crystal	case	theory	remark	electric quadrupole coupling constant C_Q of the O-17 nucleus [MHz]	electric field gradient asymmetry parameter
amorphous InGaZnO4 of low density (4.75 g/cm³)	O atom (bonded to 2 Ga and 2 Zn; 3.62 Å from the defect) at interstitial H (charge +1; as a hydroxyl; nearest metals Ga at 2.4 Å, Ga at 2.6 Å, Zn at 2.7 Å, Zn at 2.9 Å and In at 3.2 Å)	r2SCAN	such values missed their lab check; a learned potential made the glass; the sign means little, as η is near 1	-2.37	0.97